Simulation summary

unimolecular decomposition of AlH2(AsH3)(g) to AlH(AsH3)(g) and H(g) | PBE0-D3(BJ)//ωB97X-D3(BJ) (remark: not checked against measurements) | dissociation energy at 0 K: 2.35 eV
vapor-phase Mg(NCO)2 splitting into neutral Mg(NCO) and NCO fragments | CCSD(T)//ωB97X-D3(BJ) (remark: not checked against measurements) | dissociation energy at 0 K: 4.82 eV